DFT results

ScSnS3 [R-3] / r2SCAN / crystallographic density D_x: 3.48 g/cm3 / energy above the lowest-energy combination of other phases: 70 meV atom⁻¹ / cohesive energy (E_coh): 4.50 eV atom⁻¹
CoWTe4 [P63/mmc] / r2SCAN+rVV10 / crystallographic density D_x: 8.53 g/cm3 / energy above the lowest-energy combination of other phases: 57 meV atom⁻¹ / cohesive energy (E_coh): 4.00 eV atom⁻¹ / total DOS at the Fermi energy: 0.26 per eV per atom